Within optB88-vdW, WMo2ReS8 (space group P3m1) (+2% biaxial strain in the (0001) plane, other dimensions held) is found to have a highest spin moment of any atom of 0.410 μB.

MgNiCr4O8 (space group F-43m) (+3.6% biaxial strain in the (111) plane) was studied in rSCAN, where its highest spin moment of any atom equals 2.902 μB.

HfVO$_{4}$ (space group P$\bar{4}$m2, No. 115) was studied in PBEsol+U, where its highest spin moment of any atom equals 1.111 μB.

Within HSE06 hybrid DFT, ScVCl$_{6}$ (space group P$\bar{3}$1m, No. 162) is found to have a highest spin moment of any atom of 1.754 μB.

cubic perovskite RbMnF3 (space group Pm-3m) (+2% uniaxial strain along [110]) was studied in DFT-LDA, where its highest spin moment of any atom equals 4.002 μB, its strain energy E$_{s}$ equals 1.373 meV/atom and its stress along the uniaxial loading direction (positive for tension) equals 1.722 GPa.

MnFeP$_{2}$O$_{8}$ (space group Pmc2$_{1}$, No. 26) was studied in PBE+U, where its highest spin moment of any atom equals 4.340 μB.

La$_{3}$Fe$_{7}$Pt$_{2}$ (space group R$\bar{3}$m, No. 166) was studied in DFT (PBE), where its highest spin moment of any atom equals 2.380 μB.

Within r2SCAN meta-GGA, FeTaO4 (space group Cmm2) (remark: not the ground state) is found to have a highest spin moment of any atom of 4.164 μB and an energy per atom referenced to the P21/c structure of -14.25 meV/atom. When FeTaO4 (P42/mnm) is measured, the ordered moment is 2.96 μB (for Fe, 77 K).